Crystal & Space group & Functional & Result & lab value \\
\hline
SF$_7$B & Pnma & optB86b-vdW & formation energy -2.28 eV per atom & SF7B (phase not stated): formation enthalpy = -2025 kJ/mol (298 K) \\
Bi$_3$NaS$_5$ & P-1 & r²SCAN+rVV10 & net magnetic moment 0.00 μB per atom & - \\